F_i in amorphous InGaZnO₄ generated with a cooling rate of 3 K/ps
functional: DD-PBE0
remark: a learned potential made the glass; not checked against measurements; a lower hop is often missed; one hop doesn't show how mobile it is
σ over sites of the minimum single-hop migration barrier, F at q = -1: 0.40 eV